Simulation summary

r2SCAN+rVV10 gives Sn single atom on defective free-standing 1H-WSe₂ monolayer with a four-atom vacancy (1 W + 3 neighbouring Se) cut from the upper side (remark: this method missed its lab check) a most favorable site energy measured from bulk tin of 0.23 eV.
LAK on r2SCAN geometries predicts that an O atom (bonded to 1 In and 2 Ga; 3.24 Å from the defect) at interstitial H (charge +1; as a hydroxyl; nearest metals Ga at 2.6 Å, In at 2.7 Å, In at 2.7 Å, Ga at 3.0 Å and Zn at 3.4 Å) in amorphous InGaZnO₄ (remark: such values missed their lab check; a learned potential made the glass; includes a lasting rearrangement of the glass) has a ¹⁷O quadrupolar coupling constant C_Q of 5.58 MHz.
HSE06 predicts that B on Al's site next to a vacancy of N in wurtzite AlN (space group P63mc) (net spin 1 μB at charge -2 and 0 μB at charge -3, in a metastable form at charge -2) (remark: it has rearranged away from the named sites; one charge is never the lowest (negative U); the same atoms are lower as another defect; such energies were too low in their lab check) has a vertical optical transition energy for electron ionization at q = -3 of 1.55 eV and a classical (Franck-Condon) emission energy for radiative hole capture at charge -3 of 4.05 eV.
HSE06 at r2SCAN's lattice predicts that P on Si's site next to a vacancy of Si in 4H-SiC (space group P63mc) (4H polytype, charge -1, Cs symmetry) has a d_min(P–C) at the defect of 1.696 Å.
r2SCAN+rVV10 gives a capacitor stack at 0 V (film: wurtzite ZnO (0001), both electrodes: Mo-terminated MoN (0001)) (8 cation planes thick, NiAs-type MoN strained to fit the film, single domain) (remark: not checked against measurements) a minimum principal strain of the electrode matched to the film (tensile positive) of -2.0 % and a maximum principal strain of the electrode matched to the film (tensile positive) of -2.0 %.
r2SCAN ΔSCF on r2SCAN+rVV10 geometries predicts that a surface O atom (bonded to In, and to Sn of the adsorbate; accepting an H bond from O; 0.7 Å above the adsorbate-free surface's top heavy atom) beside the adsorbed product of the step O-Sn(NMe2)3* + H2O → O-Sn(NMe2)2(OH)* + HNMe2 (earlier: Sn(NMe2)4 binds at O-H and loses NMe2 as HNMe2) on hydroxylated bixbyite In2O3(111), with 3.4 bridging OH per nm² (coverage 0.56 per nm²) (remark: its lab check passed, but had no case like this; the product may have lower forms) has an O 1s BE (vs. E_vac of the adsorbate-free surface, one-point calibration to experiment) of 533.70 eV, a XPS chemical shift of O 1s from the substrate component of -0.17 eV, an O 1s initial-state shift vs. the substrate line of -0.49 eV and a relaxation contribution to the O 1s chemical shift with respect to the substrate peak of 0.32 eV.
TASK on r2SCAN geometries gives AlN:Ge (P63mc, [Ge] = 3.0×10²¹ cm⁻³, 6.25% of Al sites) (neutral dopants in a periodic supercell, undoped r2SCAN lattice parameters, without SOC) (remark: not checked against measurements; its carriers are neither clearly free nor bound; the conduction band edge is ill-defined) an energy shift of the lowest minority-spin split CBM level relative to the undoped host of -1.366 eV, a spectral weight w of the lowest-lying sublevel of the minority-spin conduction-band edge of 35 %, a doping-induced energy shift of the second-lowest CBM sublevel, minority spin of 0.302 eV and a CBM spectral weight in the second lowest of its split levels (minority spin) of 58 %.
optB88-vdW//rev-vdW-DF2 predicts that CH₃CH(CH₃)OH* → CH₃CH(CH₂)OH* + H* on Rh(111) precovered with 1.3 hfac nm⁻² (1.57 nm² cell, hfac: hexafluoroacetylacetonate) (remark: the same calculation in rev-vdW-DF2 missed its lab check on clean surfaces' barriers; the clean surface's cell may differ in width) has a change in transition-state energy from the clean surface, with both energies relative to the gas of -0.68 eV.
r2SCAN on HSE06 geometries gives La on Al's site next to interstitial O in alpha-Al2O3 (space group R-3c) (charge -1, spin 1/2, about C1 symmetry, nucleus: Al with 6 O at 1.82 to 2.18 Å, 1.85 Å from the atom with the most spin) (remark: this charge is never the stable one) a ²⁷Al nuclear quadrupole coupling constant (NQCC) of 7.23 MHz and a N↑ − N↓ in the atom's Voronoi cell of -0.006 electrons.
PBEsol on HSE06 geometries gives Al on Zr's site next to Ta on Zr's site in monoclinic ZrO2 (space group P21/c) (charge -1, spin 1/2, about C1 symmetry, nucleus: O with 1 Al at 2.08 Å, 2 Zr at 2.15 to 2.46 Å and 1 Ta at 2.23 Å, 2.23 Å from the atom with the most spin) an isotropic ¹⁷O HFCC of 0.37 MHz, a ¹⁷O anisotropic HFCC A_aniso (A∥ = A_iso + 2A_aniso) of -3.33 MHz, a ¹⁷O quadrupolar coupling constant CQ of 1.71 MHz and a N↑ − N↓ in the atom's Voronoi cell of 0.029 electrons.
r2SCAN-D4//ωB97X-D3(BJ) gives the gas-phase formation of Rh(NH₂)₂Cl and HCl from Rh(NH₂)Cl₂ and NH₃ by protonolysis (remark: the same calculation in ωB97M-V missed its lab check on transition metals' reaction enthalpies) an enthalpy change from reactants to products at 298 K of 28.6 kJ mol⁻¹.
r2SCAN+rVV10//rev-vdW-DF2 predicts that Mo((CH₃)₃CN)2(N(CH₃)₂)2* → Mo((CH₃)₃CN)2(CH₃NCH₂)(N(CH₃)₂)* + H* on Mo(110) with 4.6 CN/nm² preadsorbed (in-plane cell area 1.75 nm²) (remark: the same calculation in rev-vdW-DF2 missed its lab check on clean surfaces' barriers; the surface itself rearranges; the layer rearranges into a higher form than its reference, and a lower one may exist) has a forward barrier Ea,fwd, referenced to the adsorbed reactant of 0.62 eV and a transition-state energy relative to the gas-phase reactant of -1.98 eV.
r²SCAN gives a Zn atom (bonded to 4 O; 3.77 Å from the defect) at an O vacancy holding one H (charge +1; as H on metal; the missing O was bonded to 1 Ga and 3 Zn; nearest metals Zn at 1.7 Å, Zn at 2.1 Å, Ga at 2.7 Å, Zn at 2.7 Å and Ga at 3.5 Å) in non-crystalline In–Ga–Zn oxide with [In]:[Ga]:[Zn] = 1:3:6 (remark: such values missed their lab check; a learned potential made the glass) a ⁶⁷Zn quadrupole coupling C_Q (eQV_zz/h) of 23.6 MHz and a quadrupole asymmetry parameter η of 0.48.
HSE06 predicts that the (Si_Hf + S_O) complex in monoclinic hafnium dioxide (space group P2₁/c) (charge +1, spin 1/2, on the O site with 4 Hf at a mean 2.20 Å, about C1 symmetry, nucleus: O with 1 Si at 1.76 Å and 2 Hf at 2.12 to 2.19 Å, 2.62 Å from the atom with the most spin) (remark: this charge is never the stable one) has a p-orbital spin population in the atom's PAW sphere of 0.010 electrons.
r2SCAN+rVV10 gives one Cr atom on free-standing monolayer 1H-MoS2 with two S vacancies, one in each face and as close as they can be, at 2% biaxial tension (remark: this method missed its lab check) a binding strength at the deepest site, measured from the isolated atom (positive if bound) of 2.85 eV, a most favorable site energy measured from bulk chromium of 0.89 eV and an energy relative to an adatom on the pristine sheet at its deepest site of -1.34 eV.
r2SCAN ΔSCF on r2SCAN+rVV10 geometries gives a C atom (bonded to 3 H and C; one of 3 alike) of intact adsorbed tBuNH2 on clean Cu(111) surface (at a coverage of 1.14/nm²) (remark: not checked against measurements) an initial-state part of the C 1s shift (relative to C bonded to 3 H and C in gaseous tBuNH2, after adding the adsorbate-free surface's work function) of 1.45 eV.
LDA predicts that perovskite SrTiO3 with 2 Na for Sr and 2 Nb for Ti in 8 formula units (one quasi-random cell, stress-free) (remark: not checked against measurements) has a relative energy ΔE referenced to 0.75 perovskite SrTiO₃ and 0.25 perovskite NaNbO₃ of 49.0 meV per formula unit.
harmonic transition-state theory on optB88-vdW//rev-vdW-DF2 gives the reaction Ni(cyclo[CCHCHCHCH])(NO)* → Ni(NO)* + cyclo[CCHCHCHCH]* on Ni/Si-terminated NiSi(010) (axes b < a < c) (remark: the same calculation in rev-vdW-DF2 missed its lab check on barriers; an adsorbate's ring lies on the surface, and has nearly left its metal) a log10 of the forward rate constant in s⁻¹ at 200 °C of 11.3, a log10 of the forward rate constant in s⁻¹ at 300 °C of 11.5 and a log10 of the forward rate constant in s⁻¹ at 400 °C of 11.7.
RPBE//rev-vdW-DF2 predicts that breakdown of Ti(HI)(NH)I₃ already adsorbed on N/Ti-terminated TiN(100) into Ti(NH)I₃* and HI* (remark: the top lies below the separated reactants or products) has a forward barrier Ea,fwd, referenced to the adsorbed reactant of -0.03 eV.
PBEsol ΔSCF on HSE06 geometries gives a Si atom (bonded to 4 N at 1.72 Å; 2.3 Å from the defect's centre; 1.0 Å into the amorphous Si3N4 from the interface) at interstitial H (charge 0; spin moment 1 μB; 0.3 Å into the Si from the interface) in a stack of Si₃N₄/Si(001) stack (remark: atoms' shifts narrowly missed their lab check; one small model of the interface; the mean of any spin-split line; the H stays a proton, with its electrons on the stack's own atoms; the frozen core made Si's shifts 12% too large in test molecules) a Si 2p binding energy shift with respect to the same atom without the defect of 0.03 eV.
binary-encounter-Bethe (BEB) theory on G0W0 levels//ωB97X-D3(BJ) predicts that gaseous GaH3(C2H4) (name: (ethylene)trihydridogallium) (remark: this method missed its lab check) has a maximum total electron ionization cross section σ_max of 9.96 Å².
r2SCAN+rVV10 on rev-vdW-DF2 geometries gives an ordered monolayer of the sulfonic acid C8H18O3S (R-SO3H → RSO3* + ½ H2, R = octyl) on bare Pt(111) surface (remark: this kind of calculation missed its lab check; at one density or more, includes a rearrangement of the surface) a packing density with the lowest energy per molecule among 3.75, 4.28 and 5 of 4.28 molecules/nm².
HSE06 predicts that O at an interstitial site in amorphous Ga-Zn oxide (Ga:Zn = 1:2 at. ratio) (site adopting a peroxide structure at charge 0, where one O sits 1.94 and 1.94 Å from two Ga and the other 2.05 and 2.06 Å from two Zn, electron chemical potential at the CBM, energies relative to ½O₂) (remark: a learned potential made the glass; not checked against measurements, and a related check on crystals missed; a single hole may be bound too weakly; one site in one model) has a formation energy of the defect in the -1 charge state of -0.27 eV.
r2SCAN on HSE06 geometries predicts that the Nb_Ga defect in gallium(III) nitride (GaN) (charge +1, spin 1/2, about C1 symmetry, nucleus: Nb with 4 N at 1.98 to 2.05 Å, part of the defect and with the most spin) (remark: transition-metal guests' couplings missed their lab check; much of the isotropic part may be the PAW potential's error; the PAW potential put a test molecule's isotropic part far off; the orbital term is left out, and may be large; in a test radical the isotropic part was over 25% off the all-electron value) has an A_iso(⁹³Nb) of -228 MHz.
r2SCAN with half a core hole gives an O atom (neighbours In at 2.07 Å (which has 5 O), In at 2.12 Å (5 O), In at 2.18 Å (6 O), In at 2.22 Å (6 O)) in non-crystalline In–Ga–Zn oxide with [In]:[Ga]:[Zn] = 10:1:1 (defect-free, melt-quenched sample 6, broadened by 1 eV, energy scale aligned to the experimental peak of ZnO) (remark: such values missed their lab check; a learned potential made the glass) an oxygen K-edge photoabsorption onset (defined by σ reaching 0.25 Mb) of 531.84 eV, an absorption-weighted mean photon energy ⟨E⟩ at the O K edge from 528 to 548 eV of 538.64 eV, an O K-edge NEXAFS peak position (1st of 4) of 533.5 eV, a position of the 2nd of 4 oxygen K-edge absorption peaks of 536.3 eV, an O K-edge XAS peak energy E_peak (3rd of 4) of 539.0 eV and an O K-edge XANES peak energy (peak 4 of 4) of 541.7 eV.
HSE06 on r2SCAN geometries predicts that a Zn atom (bonded to 3 O; to 4 O without the defect; 3.60 Å from the defect) at interstitial H (charge -1; as a hydroxyl; nearest metals Zn at 2.3 Å, In at 2.5 Å, Ga at 2.8 Å, In at 3.0 Å and Zn at 3.2 Å) in non-crystalline In–Ga–Zn oxide with [In]:[Ga]:[Zn] = 5:1:6 (remark: such values missed their lab check; a learned potential made the glass; it may ionize in a larger cell; metals trap two of the electrons, and in HSE06 such forms are almost never as stable as charge +1; includes a lasting rearrangement of the glass) has a ⁶⁷Zn quadrupole coupling C_Q (eQV_zz/h) of 55.9 MHz.
PBEsol on HSE06 geometries gives the (N_B + Be_B) complex in h-boron nitride (space group P6₃/mmc) (at the measured lattice, charge 0, spin 1/2, about Cs symmetry, nucleus: N with 3 N at 1.34 to 1.40 Å, part of the defect and with the most spin) a ¹⁴N isotropic hyperfine coupling constant of 17.6 MHz, an axial part b of the ¹⁴N hyperfine interaction (A∥ = a_iso + 2b) of 26.4 MHz, a ¹⁴N nuclear quadrupole coupling constant of -5.89 MHz and a N↑ − N↓ in the atom's Voronoi cell of 0.380 electrons.
GGA-PBEsol predicts that tin replacing niobium at the pure edge (1/2)⟨111⟩ dislocation in niobium metal (Nb) (space group Im3̄m) (b = 1/2⟨111⟩, line direction ⟨112⟩, slip plane (110), defect spacing of 8.0 Å along the line) (remark: the same calculation in r2SCAN missed its lab check in other metals) has a segregation energy to the dislocation, sign chosen so that positive means attraction of 0.08 eV.
harmonic transition-state theory on RPBE//rev-vdW-DF2 gives SiCl₄* dissociation to SiCl₃* + Cl* on the (111) face of Si-terminated CoSi₂ carrying 3.6 CO per nm² (in-plane cell area 1.12 nm²) (remark: may be too fast, as any rise to the separated fragments isn't counted) a log10 of the reactive sticking probability at 300 °C, assuming no blocking by the layer of -21.3.
harmonic transition-state theory on optB88-vdW//rev-vdW-DF2 gives the step HI* → H* + I* on the Si-terminated TaSi₂(101̄2) surface with a Si precoverage of 7.9 nm⁻² (in-plane cell area 1.53 nm²) (remark: the same calculation in rev-vdW-DF2 missed its lab check on clean surfaces' barriers; the surface itself rearranges) a 300 °C reverse rate constant per site at unit coverages, log10(k/s⁻¹) of 3.1.
harmonic transition-state theory on RPBE//rev-vdW-DF2 predicts that the surface dissociation step Hf(NH₃)Cl₄* + * → Hf(NH₃)Cl₃* + Cl* on Hf/N-terminated HfN(100) has a log10 of the forward rate constant in s⁻¹ at 200 °C of 2.8, a log10 of the forward rate constant in s⁻¹ at 300 °C of 4.5, a log10 of the forward rate constant in s⁻¹ at 400 °C of 5.7 and a 300 °C reverse rate constant per site at unit coverages, log10(k/s⁻¹) of 7.7.
GGA-PBEsol gives Ca/Hf co-doped BaTiO₃ perovskite (1 Ca replacing Ba and 1 Hf replacing Ti per 8 f.u.) (single quasirandom supercell, fully relaxed at zero pressure, R3m phase, pseudocubic lattice parameters a ≤ b ≤ c) (remark: the same calculation in PBEsol on the r2SCAN+rVV10 structure missed its lab check) an electronic contribution to the permittivity along a of 5.70, a high-frequency dielectric constant along b of 5.70 and a clamped-ion dielectric constant in the c direction of 5.70.